Computed values

Formula  Space group  Case  Theory  Remark  Energy of formation [eV]
titanium monoaluminide  P4/mmm, tetragonal  neutral titanium vacancy, reference state for the removed atom: pure Ti  RPBE on rescaled r2SCAN geometries  not checked against measurements; run without spin, though r2SCAN would give the crystal moments  1.8